Within BLYP, Ag2Au3In (space group No. 5) (remark: doubtful: it includes the strain energy of another functional's geometry) is found to have a formation energy referenced to the R32 phases of Ag5In and Au5In of -44.13 meV/atom.